{"formula": "amorphous InGaZnO4", "case": "O atom (bonded to 3 In and 1 Ga; 2.78 Å from the defect) at interstitial H (charge +1; as a hydroxyl; nearest metals In at 2.6 Å, In at 2.6 Å, In at 2.8 Å, Ga at 3.3 Å and In at 3.3 Å)", "xc": "LAK on r²SCAN geometries", "remark": "such values missed their lab check; a learned potential made the glass", "C_Q (e²qQ/h) of ¹⁷O [MHz]": 1.86}